DFT results

Compound  Symmetry  Case  Method  Remark  Maximum zone-center phonon frequency (no LO-TO splitting) [1/cm]
Mn4CP  I422  using the Mn4BC cell parameters  r²SCAN  without LO-TO splitting  622
In4As2NP  Cm  -  r²SCAN  without LO-TO splitting  458
GaAl5SbAs5  P3m1  -  GFN1-xTB (tight binding)  without LO-TO splitting  400
Pd2AgZn  Fm-3m  -  BEEF-vdW  without LO-TO splitting  180
Ti3ZnAl2  P4/mmm  -  HSE12  without LO-TO splitting  311
Ca3Zn3BiAs2H3  R3  using the Ca3Zn3BiSb2H3 cell parameters  PBEsol  without LO-TO splitting  1284
In2AlGaSe4  I-42m  -  PBEsol  without LO-TO splitting  363
Mg2Cd2ZnTe5  I-4m2  -  PBEsol  without LO-TO splitting  284
ZrTiMoPd  F-43m  -  EAM (force field)  without LO-TO splitting  213
Ga7P4Sb3  R3m  -  PBEsol  without LO-TO splitting  353
AgCu2Br4  I-4  using the AgCu2I4 cell parameters  r²SCAN  without LO-TO splitting  160
chalcopyrite magnesium silicon phosphide  -  [110] axis strained uniaxially by +2%  r²SCAN  without LO-TO splitting  481
ordered In0.2Ga0.8Sb  Imm2  -  PET-OMAD-S (machine-learned potential)  without LO-TO splitting  212
CsCl-type MnPd  -  +2% (110) biaxial strain, out-of-plane dimension fixed  PBEsol  not the ground state; without LO-TO splitting  200
ordered In0.5Ga0.5S  P2_1/m  +2.4% (010) biaxial strain, out-of-plane dimension fixed  MACE-MPA-0 (machine-learned potential)  without LO-TO splitting  375
Ta7Cr  Cmmm  -  HSE06  without LO-TO splitting  241